Simulation summary

## bare Ru(0001), C atom (in C6H18N3Sn; bonded to 3 H and N; one of 6 alike) of reacted Sn(NMe2)4 (split into C6H18N3Sn (on Ru) and C2H6N (on Ru)), coverage 0.99 per nm²
r2SCAN+rVV10 results
remark: other products may be lower
minimum bond distance r_min(C–H): 1.09 Å
maximum C–H bond length: 1.11 Å
r(C-N): 1.46 Å
height above the topmost non-hydrogen atom of the adsorbate-free surface: 2.9 Å

## α-cristobalite SiO₂ (101) with silanol number αOH = 4.9 nm⁻² (single silanols), C atom (in a molecule with no bond to the surface; bonded to 2 H and 2 C; C-C 1.52 to 1.53 Å) of intact adsorbed BuPO3H2, coverage 0.61 per nm²
r2SCAN+rVV10 results
minimum bond distance r_min(C–H): 1.09 Å
maximum C–H bond length: 1.10 Å
height above the topmost non-hydrogen atom of the adsorbate-free surface: 3.3 Å

## Mo(110), with half a layer of O in threefold hollows (2×1), C atom (in CH3; bonded to 3 H, and to 3 Mo of the surface) of reacted AlMe3 (split into C2H6Al (on O) and CH3 (on Mo)), coverage 0.89 per nm²
r2SCAN+rVV10 results
remark: other products may be lower
minimum bond distance r_min(C–H): 1.10 Å
maximum C–H bond length: 1.11 Å
d_min(C_ads–Mo_surf): 2.28 Å
length of the longest bond from carbon to surface molybdenum: 2.66 Å
height above the topmost non-hydrogen atom of the adsorbate-free surface: 0.7 Å

## bare Ir(111), C atom (in C2H6N; bonded to 3 H and N; one of 2 alike) of reacted ZrCp(NMe2)3 (split into C9H17N2Zr (on Ir) and C2H6N (on Ir)), coverage 0.98 per nm²
r2SCAN+rVV10 results
remark: other products may be lower
minimum bond distance r_min(C–H): 1.09 Å
maximum C–H bond length: 1.11 Å
r(C-N): 1.44 Å
height above the topmost non-hydrogen atom of the adsorbate-free surface: 2.9 Å

## hydroxylated α-Al2O3(0001), with 15.3 bridging OH per nm², C atom (in CH4AlO; bonded to 3 H and Al) of the adsorbed product of the step O-AlMe2* + H2O → O-AlMe(OH)* + CH4 (earlier: AlMe3 monomer binds at O-H and loses Me as CH4), coverage 0.73 per nm²
r2SCAN+rVV10 results
remark: the product may have lower forms
minimum bond distance r_min(C–H): 1.09 Å
maximum C–H bond length: 1.10 Å
r(C-Al): 1.97 Å
height above the topmost non-hydrogen atom of the adsorbate-free surface: 2.7 Å

## am-InGaZnO₄ with a surface OH concentration of 6.9 per nm², C atom (bonded to 3 H and N; one of 8 alike) of intact adsorbed Zr(NMe2)4, coverage 0.86 per nm²
r2SCAN+rVV10 results
remark: one small patch, and a learned potential made the glass; the surface is metastable, as it has a lower form; at best metastable, as a reacted form is lower
minimum bond distance r_min(C–H): 1.09 Å
maximum C–H bond length: 1.10 Å
r(C-N): 1.45 Å
height above the topmost non-hydrogen atom of the adsorbate-free surface: 3.8 Å

## clean (100) surface of silicon with p(2×2) ordering of buckled dimers, C atom (in C2H6N; bonded to 3 H and N; one of 2 alike) of the adsorbed product of the step HfCp(NMe2)3 → Hf(C5H5)(NMe2)2* + NMe2*, coverage 0.85 per nm²
r2SCAN+rVV10 results
remark: the product may have lower forms
minimum bond distance r_min(C–H): 1.09 Å
maximum C–H bond length: 1.10 Å
r(C-N): 1.46 Å
height above the topmost non-hydrogen atom of the adsorbate-free surface: 2.5 Å

## bare RuAl (110) substrate, C atom (in C6H18N3Si; bonded to 3 H and N; one of 6 alike) of reacted SiH(NMe2)3 (split into C6H18N3Si (on Ru) and H (on Ru)), coverage 1.00 per nm²
r2SCAN+rVV10 results
remark: other products may be lower
minimum bond distance r_min(C–H): 1.09 Å
maximum C–H bond length: 1.10 Å
r(C-N): 1.45 Å
height above the topmost non-hydrogen atom of the adsorbate-free surface: 4.9 Å

## monoclinic HfO₂(1̄11) hydroxylated to 2.3 bridged and 2.3 terminal OH groups/nm², C atom (in C4H10Al; bonded to 3 H and C; one of 2 alike) of the adsorbed product of the step O-H* + AlEt3 → O-AlEt2* + C2H6, coverage 0.76 per nm²
r2SCAN+rVV10 results
remark: the product may have lower forms
minimum bond distance r_min(C–H): 1.09 Å
maximum C–H bond length: 1.10 Å
C-C bond distance: 1.54 Å
height above the topmost non-hydrogen atom of the adsorbate-free surface: 2.0 Å